According to DLPNO-CCSD(T)/CBS//B3LYP-D4 plus ωB97M-V/SMD solvation, NH3 attack on SiF3-F with Si–F cleavage in water (1 M etchant, 3 more waters treated explicitly, associative channel, distinct from the lowest-lying path found) (remark: this method missed its lab check; rough, as a constrained structure stands in for a saddle) has a maximum Gibbs energy rise from the reactants or any minimum to a later transition state at 25 °C of 82.8 kJ mol⁻¹.
At the LC-ωPBE-D3(BJ)/SMD//B3LYP-D4 level, Si–O bond cleavage in Si(OSiH3)F2-OSiH3 (SiO2 cluster model) by two HF molecules in aqueous solution (3 more waters included explicitly, 1 mol dm⁻³ etchant with its components already associated, proceeds associatively) (remark: this method missed its lab check) shows a maximum Gibbs energy rise from the reactants or any minimum to a later transition state at 25 °C of 55.6 kJ mol⁻¹ and a common logarithm of the transition-state theory (TST) rate per bond per second with 1 molar pre-associated etchant at 25 °C of 3.0.